Formula  Symmetry  Method  Volume per atom [Å³ per atom]
ZnPdLa2  P4/mmm, no. 123  BLYP  27